{"compound": "monoclinic MoO₂(010)/GaP(110)", "method": "r²SCAN+rVV10", "shortest distance across [Å]": 1.66, "interface dipole [eV]": 0.00}
{"compound": "Fm-3m Co2MnSi(110) on Pn-3m SiC2N4(110)", "method": "r²SCAN+rVV10", "shortest distance across [Å]": 1.93, "interface dipole [eV]": 0.63}
{"compound": "ThRh₃(110)/TiS₃(001)", "method": "r²SCAN+rVV10", "shortest distance across [Å]": 2.26, "interface dipole [eV]": -0.94}
{"compound": "SrTiO₃(100)/Si(100)", "method": "r²SCAN+rVV10", "shortest distance across [Å]": 1.73, "interface dipole [eV]": -3.86}
{"compound": "Ni(100)/Ge(100)", "method": "r²SCAN+rVV10", "shortest distance across [Å]": 2.25, "interface dipole [eV]": 0.41}
{"compound": "YSb(100)/Hf₂N₂S(0001)", "method": "r²SCAN+rVV10", "shortest distance across [Å]": 2.43, "interface dipole [eV]": -0.29}
{"compound": "TiSi₂(111) (Fddd)/ZnSb₂O₆(100)", "method": "r²SCAN+rVV10", "shortest distance across [Å]": 1.62, "interface dipole [eV]": -1.51}
{"compound": "R32 Ni3Se2(01-12) on Aea2 Si2CN4(100)", "method": "r²SCAN+rVV10", "shortest distance across [Å]": 1.86, "interface dipole [eV]": -0.82}